{"formula": "Tl2CeCu2Se4", "sg": "No. 12", "xc": "HSE06", "calculated smallest direct band-gap energy E_g,dir [eV]": 1.43, "calculated band gap with SOC [eV]": 1.01, "calculated min. direct gap (incl. SOC) [eV]": 1.31}
{"formula": "Rb2ThI4Cl2", "sg": "C2/m", "xc": "HSE06", "calculated smallest direct band-gap energy E_g,dir [eV]": 4.11, "calculated band gap with SOC [eV]": 3.93, "calculated min. direct gap (incl. SOC) [eV]": 4.01}
{"formula": "GdCuS2", "sg": "No. 14", "xc": "r2SCAN", "calculated smallest direct band-gap energy E_g,dir [eV]": 1.50}
{"formula": "C8H10Ag2N6O4S", "sg": "No. 15", "xc": "r2SCAN+rVV10", "calculated smallest direct band-gap energy E_g,dir [eV]": 2.40}
{"formula": "NiV(PO4)2", "sg": "No. 11", "xc": "HSE06", "calculated smallest direct band-gap energy E_g,dir [eV]": 3.00}
{"formula": "Cu(BF4)2", "sg": "No. 12", "xc": "r2SCAN+U+rVV10", "calculated smallest direct band-gap energy E_g,dir [eV]": 3.08}
{"formula": "Am4ZrO10", "sg": "No. 166", "xc": "HSE06", "calculated smallest direct band-gap energy E_g,dir [eV]": 1.38}
{"formula": "K2Li2SeS", "sg": "No. 99", "xc": "HSE06", "calculated smallest direct band-gap energy E_g,dir [eV]": 3.82, "calculated band gap with SOC [eV]": 3.72}
{"formula": "Li3Ca2USe6", "sg": "No. 12", "xc": "HSE06", "calculated smallest direct band-gap energy E_g,dir [eV]": 2.37}
{"formula": "Fr4CrTe4", "sg": "No. 121", "xc": "r2SCAN+rVV10", "calculated smallest direct band-gap energy E_g,dir [eV]": 0.90, "calculated band gap with SOC [eV]": 0.75}
{"formula": "In2Nb6VCl18", "sg": "R-3", "xc": "HSE06", "calculated smallest direct band-gap energy E_g,dir [eV]": 1.23}
{"formula": "Am3TaO7", "sg": "No. 63", "xc": "r2SCAN", "calculated smallest direct band-gap energy E_g,dir [eV]": 0.25, "calculated band gap with SOC [eV]": 0.17}